a learned potential, which relaxed it where DFT didn't gives ZrCl2 in Immm a MLIP-optimized volume of 22.44 Å³ per atom, a MLIP formation energy of the MLIP-relaxed structure of -1.726 eV per atom and a distance to the convex hull for the structure optimised solely with a machine-learnt potential of 202 meV per atom.
PBE predicts that cubic Y₃TlN in Pm3̄m has a cell volume per atom of 22 Å³ per atom.